crystal & space group & system & method & theoretical band gap [eV] \\
\hline
anti-Ruddlesden–Popper Ca$_{4}$As$_{2}$O & I4/mmm & - & HSE06@PBE & 2.09 \\
ordered Ga$_{0.5}$Al$_{0.5}$N & P3m1 & - & GW (G0W0 from PBE) & 4.10 \\
monoclinic Sn2Ge2SSeTe2 & Pm, monoclinic & - & PBEsol0 & 1.06 \\
In$_{2}$SnO$_{5}$ & Pnma & - & PBEsol & 0.98 \\
CuZr & Cmcm & +3% biaxial strain in the (100) plane & optB86b-vdW & 0.00 \\
LuYAl2O6 & Fm-3m & - & PBEsol & 2.93 \\
Rb$_{2}$Cu$_{2}$Cl$_{3}$Br$_{3}$ & Cm & +1% uniaxial deformation along [100] & PBEsol & 0.00 \\
CsAsF6 & R-3 & - & HSE06@PBE & 8.32 \\